With r2SCAN meta-GGA, we obtain for hexagonal niobium monoselenide (NbSe) (P6$_{3}$/mmc, No. 194) (fixed NbS cell) a softest optical mode frequency at q = 0 (negative if unstable) of 179.0 cm^-1.
With DFT (PBEsol), we obtain for BaNi3O4 (Cmmm) (on the lattice of BaCu3O4) a softest optical mode frequency at q = 0 (negative if unstable) of 79.46 cm^-1.
Calculations on rhombohedral BiO$_{3}$Sc (R$\bar{3}$, No. 148) (under 2 GPa pressure) with r2SCAN meta-GGA yield a softest optical mode frequency at q = 0 (negative if unstable) of 105.5 cm^-1, an average electronic part of the relative permittivity of 5.609, a long-wavelength refractive index n$_{∞}$ averaged over polarisation directions of 2.368 and a birefringence Δn (n$_{e}$ − n$_{o}$) of -0.027.
Calculations on tetragonal Al$_{5}$AsN$_{2}$P$_{2}$ (I$\bar{4}$m2, No. 119) (under 6 GPa pressure) with DFT (PBEsol) yield a softest optical mode frequency at q = 0 (negative if unstable) of 60.90 cm^-1, an average electronic part of the relative permittivity of 8.231 and a long-wavelength refractive index n$_{∞}$ averaged over polarisation directions of 2.869.
Calculations on rhombohedral ordered Sn$_{0.4}$Si$_{0.4}$Ge$_{0.2}$ (R3m, No. 160) (ε_[0001] = -2.4%, uniaxial) with PET-OMat-S (machine-learned potential) yield a softest optical mode frequency at q = 0 (negative if unstable) of 35.08 cm^-1.
Calculations on double perovskite Ba$_{2}$LuO$_{6}$Sb with r2SCAN meta-GGA yield a softest optical mode frequency at q = 0 (negative if unstable) of 70.84 cm^-1, an average electronic part of the relative permittivity of 4.025, a long-wavelength refractive index n$_{∞}$ averaged over polarisation directions of 2.006 and a birefringence Δn (n$_{e}$ − n$_{o}$) of 0.000.
With HSE06 hybrid DFT, we obtain for rhombohedral thallium antimony telluride (TlSbTe$_{2}$) (R3m, No. 160) a softest optical mode frequency at q = 0 (negative if unstable) of 39.53 cm^-1.
Calculations on rhombohedral Ni$_{2}$SbSn (R$\bar{3}$m, No. 166) (fixed Au$_{2}$SnSb cell) with HSE06 hybrid DFT yield a softest optical mode frequency at q = 0 (negative if unstable) of -92.36 cm^-1.
Calculations on tetragonal BaCuO$_{2}$SeSr (I4/mmm, No. 139) (+1.5% equibiaxial strain in (001)) with HSEsol yield a softest optical mode frequency at q = 0 (negative if unstable) of 57.64 cm^-1.
Calculations on cubic HfMo$_{2}$Nb (Fm$\bar{3}$m, No. 225) with SevenNet-0 (machine-learned potential) yield a softest optical mode frequency at q = 0 (negative if unstable) of 28.37 cm^-1.
With DFT (PBEsol), we obtain for InAlP2 (P-4m2) a softest optical mode frequency at q = 0 (negative if unstable) of 59.70 cm^-1.
Calculations on tetragonal ScY$_{2}$Zn (P4/mmm, No. 123) with DFT (PBEsol) yield a softest optical mode frequency at q = 0 (negative if unstable) of 99.84 cm^-1, a 300 K lattice-scattering resistivity in the basal plane of 62.39 micro-ohm cm, a phonon contribution to the c-axis resistivity at 300 K of 133.1 micro-ohm cm, a λ of 0.630 and an electronic mean free path ℓ at 300 K of 2.221 nm.